DFT results

BiS4SbSeSn2 (Cm, no. 8) by r2SCAN-L (remark: doubtful: it includes the strain energy of another functional's geometry) -> ΔE_mix vs. Cm Sn2BiSbSe5 and Cm Sn2BiSbS5 -2.313 meV per atom